Computed values

| crystal | case | method | remark | energy of the corresponding bulk at the same strain with respect to unstrained monoclinic (P21/c) bulk [meV per cation] |
|---|---|---|---|---|
| vacuum-separated ZrO₂ (011) slab containing 8 cation planes and constructed from the non-centrosymmetric orthorhombic structure (space group Pca2_1) | c as the polar axis, biaxial strain of -1.5%, no adsorbates | one-shot HSE06 on r²SCAN+rVV10 orbitals and geometries | not checked against measurements | 76.9 |